Computed values

| Crystal | Symmetry | Case | Functional | Result |
|---|---|---|---|---|
| beta-selenious anhydride | Pmc21 | Se-site Ti (site 2 of 2), substitution level 1/8 | HSE06 | computed largest gap near E_F 4.497 eV; computed highest occupied to lowest unoccupied eigenvalue gap 4.497 eV |
| hexagonal ScCo6Ge6(10-11) surface | P6/mmm | slab thickness = 7.5 Å | r²SCAN | surface formation energy 1.69 J/m2 |